At the RPBE//rev-vdW-DF2 level, the reaction NiCp2(g) + 1/3 (CH3)2NNH2(g) → Ni(s) + 2 CpH(g) + 2/3 HCN(g) (remark: this method missed its lab check, putting depositions too far uphill) shows a reaction energy (electronic) of -0.12 eV, a Gibbs reaction energy at 200 °C, all gases at 1 bar each of -1.24 eV, a Gibbs reaction energy at 300 °C, all gases at 1 bar each of -1.44 eV and a Gibbs reaction energy at 400 °C, all gases at 1 bar each of -1.65 eV.